First-principles data

We ran PBEsol on the point defect V_{Al}^0 (site 2 of 2) in ordered Ga0.4Al0.6As in C2 (40 atoms per supercell, pure elements as reference) (remark: doubtful) and found that its defect formation enthalpy ΔH_f is 3.9 eV.

We ran r2SCAN on the point defect V_{Ir}^0 in barium iridium germanide BaIr4Ge6 in I-42m (33 atoms per supercell, pure elements as reference) and found that its defect formation enthalpy ΔH_f is 2.2 eV.

We ran HSE06 on a neutral K vacancy (site 3 of 3) in K3NaZn2Sn2 in Pm (32-atom cell, from the pure elements) and found that its defect formation enthalpy ΔH_f is 1.2 eV.

When the point defect V_{O}^0 (site 2 of 4) in zinc aluminum oxide ZnAl4O7 in C2/c (48 atoms per supercell, pure elements as reference) is calculated with HSE06, the defect formation enthalpy ΔH_f is 6.1 eV.

We ran PBEsol on the point defect Xe_{i}^0 in intermetallic Pd5Al3 in P6_3/mcm (in the aluminum-rich limit, using a cell of 32 atoms) and found that its defect formation enthalpy ΔH_f is 6.3 eV.

We ran PET-OMat-S (machine-learned potential) on the point defect Zr_{Sc}^0 (site 1 of 2) in intermetallic Sc4ZrCu5 in P4/mmm (40 atoms per supercell, pure elements as reference) and found that its defect formation enthalpy ΔH_f is 0.3 eV.

When a neutral Sb-on-In antisite in InGa2AlSb4 in Amm2 (32-atom cell, from the pure elements) is calculated with PBEsol, the defect formation enthalpy ΔH_f is 1.5 eV.

We ran LDA on the point defect Br_{i}^0 in MoOBr4 in I4 (30 atoms per supercell, pure elements as reference) (remark: doubtful: it includes the strain energy of another functional's geometry) and found that its defect formation enthalpy ΔH_f is 0.0 eV.

When the point defect V_{In}^0 (site 2 of 7) in ordered In0.875Ga0.125Se0.5S0.5 in P1 (32 atoms per supercell, pure elements as reference) is calculated with HSE06+D3(BJ) (remark: doubtful: it includes the strain energy of another functional's geometry), the defect formation enthalpy ΔH_f is 3.2 eV.

When the point defect Rb_{i}^0 in rubidium copper fluoride RbCuF3 in P4/mbm (30 atoms per supercell, pure elements as reference) is calculated with r²SCAN+D4+SOC (remark: doubtful: it includes the strain energy of another functional's geometry), the defect formation enthalpy ΔH_f is 1.4 eV.

When the point defect V_{Sc}^0 (13-fold site) in scandium zinc nitride Sc3ZnN in Imma (30 atoms per supercell, pure elements as reference) is calculated with r2SCAN, the defect formation enthalpy ΔH_f is 3.1 eV.

We ran r2SCAN on the point defect H_{i}^0 in calcium rhodium arsenide Ca2Rh3As in R-3m (24 atoms per supercell, pure elements as reference) and found that its defect formation enthalpy ΔH_f is -0.2 eV.

When the point defect Te_{i}^0 in ordered Hg0.2Zn0.8S0.6Te0.4 in Cm (30 atoms per supercell, pure elements as reference) is calculated with HSE06 (remark: doubtful: it includes the strain energy of another functional's geometry), the defect formation enthalpy ΔH_f is 3.1 eV.

We ran PET-MAD-S 1.6 (machine-learned potential) on the point defect V_{Hf}^0 (site 1 of 2) in Hf4SnC2As in P-6m2 (32 atoms per supercell, pure elements as reference) and found that its defect formation enthalpy ΔH_f is 4.7 eV.

We ran PBEsol on the point defect V_{Al}^0 (next to 9 Al and 5 Co) in intermetallic Co2Al3 in I4/mmm (in the aluminum-rich limit, using a cell of 25 atoms) and found that its defect formation enthalpy ΔH_f is 1.7 eV.

When the point defect V_{S}^0 (site 2 of 4) in ordered Cd0.5Hg0.5S0.5Se0.5 in Cm (32 atoms per supercell, pure elements as reference) is calculated with PBEsol+D3 (remark: doubtful: it includes the strain energy of another functional's geometry), the defect formation enthalpy ΔH_f is 3.4 eV.

When the point defect V_{O}^0 (site 2 of 2) in barium strontium titanium oxide BaSr2Ti3O9 in P-3m1 (30 atoms per supercell, pure elements as reference) is calculated with PBEsol (remark: doubtful), the defect formation enthalpy ΔH_f is 5.3 eV.

When a neutral Hf interstitial in La2HfRh4Ge3 in P-4m2 (30-atom cell, from the pure elements) is calculated with optB88-vdW (remark: doubtful: it includes the strain energy of another functional's geometry), the defect formation enthalpy ΔH_f is 3.5 eV.

We ran PBEsol on the point defect Nb_{Fe}^0 in intermetallic YNb2Fe2 in I4/mmm (25 atoms per supercell, pure elements as reference) and found that its defect formation enthalpy ΔH_f is 1.8 eV.

We ran AM05 on a neutral Si-on-Ge antisite (site 5 of 11) in Sn2Ge11Si3 in Pm (32-atom cell, from the pure elements) (remark: doubtful: it includes the strain energy of another functional's geometry) and found that its defect formation enthalpy ΔH_f is 0.1 eV.

We ran r2SCAN on the point defect C_{S}^0 (next to 6 Ti) in ordered Zr0.5Ti1.5CS in P3m1 (32 atoms per supercell, pure elements as reference) (remark: doubtful) and found that its defect formation enthalpy ΔH_f is 3.4 eV.

We ran r2SCAN on the point defect V_{Ca}^0 in CaCu2SiS4 in I-42m (32 atoms per supercell, pure elements as reference) and found that its defect formation enthalpy ΔH_f is 5.0 eV.

When a neutral H interstitial in Ca2Ir2GeSi in P4mm (24-atom cell, from the pure elements) is calculated with HSE06 (remark: doubtful: it includes the strain energy of another functional's geometry), the defect formation enthalpy ΔH_f is -0.4 eV.

We ran AM05 on the point defect V_{In}^0 in indium gallium aluminum antimonide In2GaAl3Sb6 in P-4m2 (24 atoms per supercell, pure elements as reference) (remark: doubtful: it includes the strain energy of another functional's geometry) and found that its defect formation enthalpy ΔH_f is 2.5 eV.

When the point defect V_{O}^0 (next to 1 Mn and 1 Ti) in barium titanium manganese oxide Ba3Ti2MnO9 in P-3m1 (30 atoms per supercell, pure elements as reference) is calculated with r2SCAN, the defect formation enthalpy ΔH_f is 3.1 eV.

When a neutral Sc vacancy (site 1 of 4) in Sc8N5 in R-3m (52-atom cell, Sc-rich) is calculated with r²SCAN+rVV10, the defect formation enthalpy ΔH_f is 3.7 eV.

We ran HSE06 on the point defect V_{Au}^0 in intermetallic BaAu3Bi3 in P6_3/m (28 atoms per supercell, pure elements as reference) (remark: doubtful: it includes the strain energy of another functional's geometry) and found that its defect formation enthalpy ΔH_f is 0.7 eV.

When the point defect V_{O}^0 (site 1 of 3) in sodium iron oxide Na4FeO3 in Cc (32 atoms per supercell, pure elements as reference) is calculated with PBEsol, the defect formation enthalpy ΔH_f is 4.5 eV.

We ran rVV10 on the point defect V_{Se}^0 (site 3 of 7) in ordered HfTaSe3.5Te0.5 in Pm (24 atoms per supercell, pure elements as reference) and found that its defect formation enthalpy ΔH_f is 2.2 eV.

We ran r2SCAN on the point defect He_{i}^0 in BaRhO6I in P312 (27 atoms per supercell, pure elements as reference) and found that its defect formation enthalpy ΔH_f is 0.2 eV.

We ran TM on the point defect V_{Hf}^0 in intermetallic Hf3Ta2Ga3 in P-31m (48 atoms per supercell, pure elements as reference) (remark: doubtful: it includes the strain energy of another functional's geometry) and found that its defect formation enthalpy ΔH_f is 4.8 eV.

We ran MS0 on the point defect Sb_{P}^0 (site 4 of 4) in In7P4Sb3 in P1 (28 atoms per supercell, pure elements as reference) (remark: doubtful: it includes the strain energy of another functional's geometry) and found that its defect formation enthalpy ΔH_f is 0.3 eV.